compound  system  functional  remark  segregation energy from a substitutional site in bulk CoSi2 (negative if bound) (most stable site) [eV]
Mo on the Co site at the Σ11 (113)[1-10] symmetric tilt grain boundary in fluorite CoSi2  one solute atom per 0.94 nm²  DFT-r2SCAN  not checked against measurements  -1.75